HSE06 predicts that LaSc2N3 (lanthanum scandium nitride) (space group P-3m1, no. 164) has an energy of formation of -1.65 eV/atom.
r2SCAN predicts that Y3InN (yttrium indium nitride) (space group Pm-3m, no. 221) has a volume of 22.2 Å³/atom.
r2SCAN+rVV10 predicts that ScTiSb (space group P4/nmm) has a net moment of 0.00 μB/atom.
r2SCAN gives Ag2BeSnTe4 (silver beryllium tin telluride) (space group I-4, no. 82) a volume of 30.3 Å³/atom.
r2SCAN+rVV10 gives AgSb3 (silver antimonide) (space group R-3m, no. 166) an energy of formation of 0.11 eV/atom.
r2SCAN+rVV10 gives RbV5Se8 (space group C2/m) (remark: the magnetic order is undecided) a net moment of 0.14 μB/atom.
HSE06 predicts that Bi4SbSi5O18 (space group Pm) (remark: the magnetic order is undecided) has a net moment of 0.04 μB/atom.
the study of doping limits (r2SCAN+rVV10, against HSE06's band edges) gives PbCuAsS3 (space group Pmn21) a n-type doping limit below the conduction-band bottom of 0.80 eV and a p-type doping limit above the valence-band top of 0.03 eV.
r2SCAN+rVV10 predicts that a neutral N vacancy defect in CaLa2SnN (calcium lanthanum tin nitride) (space group P4/mmm, no. 123) has a change of the net moment by a vacancy of 0.00 μB.
r2SCAN gives the (112) surface of BaPdIn2Si (barium palladium indium silicide) (space group I4mm, no. 107) (remark: on the Si side of (112), O next to Ba, H to Ba and Si) a barrier to splitting adsorbed H2O in r2SCAN of 0.75 eV, a barrier to splitting gaseous H2O in r2SCAN of 0.12 eV and a transition-state energy for splitting H2O in r2SCAN of 0.12 eV.
r2SCAN gives the (13-1) surface of Li2Mg6Al (space group C2/m) a surface energy of 0.63 J/m2.
r2SCAN predicts that Sr22Nb10O47 (strontium niobium oxide) (space group P1, no. 1) has a volume of 14.9 Å³/atom.